Computed values

trigonal lanthanum aluminum silicide (LaAlSi₂) in P3̄m1, structure optimized with r2SCAN by r²SCAN+SOC → mean Fermi velocity 6.91 ×10⁵ m/s
orthorhombic La₁₁Ni₄In₉ intermetallic in Cmmm, r²SCAN geometry, c < a < b setting by r²SCAN → mean Fermi velocity 3.23 ×10⁵ m/s
orthorhombic YPb₂ intermetallic in Cmcm, r²SCAN geometry, c < a < b setting by PBEsol → mean Fermi velocity 8.00 ×10⁵ m/s
rhombohedral La₂TeI₂ in R3̄m, structure optimized with r2SCAN by r²SCAN (remark: without dispersion, so weakly bound layers or chains may lie too far apart) → mean Fermi velocity 4.66 ×10⁵ m/s
orthorhombic NaAuIn₂ intermetallic in Cmcm, r2SCAN cell and atomic positions, with b > c > a by r²SCAN → mean Fermi velocity 8.71 ×10⁵ m/s
orthorhombic rubidium lanthanum niobium oxide (Rb₂LaNb₂O₇) in Cmcm, r2SCAN-optimized geometry, lattice parameters a > b > c by PBEsol → mean Fermi velocity 5.51 ×10⁵ m/s
T1-Mo₅Si₃, structure optimized with r2SCAN by PBEsol → mean Fermi velocity 3.54 ×10⁵ m/s
tetragonal YCu₂Sn₂ intermetallic in P4/nmm, structure optimized with r2SCAN by r²SCAN+SOC → mean Fermi velocity 7.31 ×10⁵ m/s
tetragonal IrIn₃ intermetallic in P4₂/mnm, structure optimized with r2SCAN by HSE06 → mean Fermi velocity 5.68 ×10⁵ m/s
rhombohedral sodium tin sulfide (NaSnS₂) in R3̄m, structure optimized with r2SCAN by r²SCAN (remark: the lattice has imaginary phonons at 295 K in one or more functionals) → mean Fermi velocity 3.93 ×10⁵ m/s
tetragonal Lu₂Pd₂In intermetallic in P4/mbm, structure optimized with r2SCAN by LAK → mean Fermi velocity 5.38 ×10⁵ m/s
SrPdIn4 in Cmcm, r2SCAN structure, axes a < c < b by LAK → mean Fermi velocity 8.91 ×10⁵ m/s
tetragonal LuZn₁₂ intermetallic in I4/mmm, structure optimized with r2SCAN by r²SCAN+SOC → mean Fermi velocity 11.2 ×10⁵ m/s
cubic barium platinum silicide (BaPtSi) in P2₁3, structure optimized with r2SCAN by HSE06 → mean Fermi velocity 6.09 ×10⁵ m/s
YRh3C in Pm-3m, r2SCAN structure by r²SCAN → mean Fermi velocity 5.65 ×10⁵ m/s
Mg2Ni3Si in R-3m, r2SCAN structure by r²SCAN → mean Fermi velocity 4.67 ×10⁵ m/s
cubic nickel zinc silicide (Ni₂Zn₃Si) in Fd3̄m, structure optimized with r2SCAN by LAK → mean Fermi velocity 6.22 ×10⁵ m/s
hexagonal niobium telluride (Nb₃Te₄) in P6₃/m, structure optimized with r2SCAN by PBEsol (remark: without dispersion, so weakly bound layers or chains may lie too far apart) → mean Fermi velocity 2.24 ×10⁵ m/s
Ni3In2S2 in R-3m, r2SCAN structure by HSE06 → mean Fermi velocity 7.38 ×10⁵ m/s
Ti2GaN in P63/mmc, r2SCAN structure by LAK → mean Fermi velocity 4.61 ×10⁵ m/s
hexagonal hafnium ruthenium silicide (HfRuSi) in P6̄2m, structure optimized with r2SCAN by LAK → mean Fermi velocity 5.48 ×10⁵ m/s
orthorhombic hafnium phosphide (HfP₂) in Pnma, r²SCAN geometry, b < a < c setting by PBEsol → mean Fermi velocity 5.48 ×10⁵ m/s
Li2Rh3B2 in Pbam, r2SCAN structure, axes c < a < b by r²SCAN+SOC → mean Fermi velocity 6.71 ×10⁵ m/s
TiPdGe in Pnma, r2SCAN structure, axes b < a < c by LAK (remark: its Fermi surface is small, so slight doping could change this greatly) → mean Fermi velocity 2.27 ×10⁵ m/s